formula & space group & case & functional & computed Eg (direct) [eV] \\
\hline
P2Te3 & Pnma & (010) surface, 5.8 Å film & DFT-HSE06 & 0.754 \\